We ran mBJ on a Bi atom occupying an Al lattice site in Al₂Ru (I4/mmm, #139) (1 in 18) (remark: doubtful: the moment doesn't fit the electron count, so bands are partly filled on this k-mesh) and found that its net spin magnetization integrated over the cell is 1.202 Bohr magnetons and its max. atomic spin moment m_s is 0.160 Bohr magnetons.

We ran BLYP on a neutral Zn vacancy in MnZnTi2O6 (R3) (40-atom cell) and found that its net spin magnetization integrated over the cell is 18 Bohr magnetons and its max. atomic spin moment m_s is 4.250 Bohr magnetons.

When V_W^{0} in Ba3WO5Cl2 (P21/m, No. 11) (44 atoms per supercell) is calculated with PBEsol (remark: doubtful: the cell isn't fully relaxed), the net spin magnetization integrated over the cell is 2 Bohr magnetons and the max. atomic spin moment m_s is 0.474 Bohr magnetons.

When a neutral N vacancy in RaThN2 (P63/mmc) (32-atom cell) is calculated with r2SCAN (remark: doubtful), the net spin magnetization integrated over the cell is 0.291 Bohr magnetons and the max. atomic spin moment m_s is 0.026 Bohr magnetons.

We ran PBEsol on Pt_Zn in zinc-blende ZnS (1 of 16 replaced) and found that its net spin magnetization integrated over the cell is 2 Bohr magnetons and its max. atomic spin moment m_s is 0.745 Bohr magnetons.

We ran r2SCAN on V_K^{0} in RbKCaH4 (I4mm, No. 107) (35 atoms per supercell) and found that its net spin magnetization integrated over the cell is 1 Bohr magnetons and its max. atomic spin moment m_s is 0.079 Bohr magnetons.

We ran LDA on Sb_Te (site 3 of 6) in Mg2BeCd3Te6 (P3m1, No. 156) (with 16.7% antimony) (remark: doubtful) and found that its net spin magnetization integrated over the cell is 0.118 Bohr magnetons and its max. atomic spin moment m_s is 0.041 Bohr magnetons.

When S_O (site 2 of 2) in KH4MnO2Cl3 (P-1, No. 2) (1 of 8 replaced) is calculated with EV93, the net spin magnetization integrated over the cell is 19.98 Bohr magnetons and the max. atomic spin moment m_s is 4.514 Bohr magnetons.